{"formula": "wet-chemical oxidation of SiGe by aqueous peracetic acid as modeled at the Si-H bond of the SiH(GeH3)2-H cluster", "case": "single-step oxidation in 1 M etchant, 3 extra water molecules treated explicitly", "xc": "ωB97M-V/SMD//B3LYP-D4", "remark": "this method missed its lab check", "electronic energy of the transition state relative to the separated reactants (Si-O forms, H-O forms, Si-H breaks, O-O breaks and H transfer) [kJ/mol]": 98.7}
{"formula": "Si-H bond oxidation by H2O2 together with HF in water, with the SiH(SiH3)2-H cluster representing silicon", "case": "3 extra explicit H2O, preassociated etchant at 1 mol/L, concerted oxidation", "xc": "ωB97M-V/SMD//B3LYP-D4", "remark": "this method missed its lab check", "electronic energy of the transition state relative to the separated reactants (Si-O forms, H-O forms, Si-H breaks, O-O breaks and 4 H transfers) [kJ/mol]": 98.7}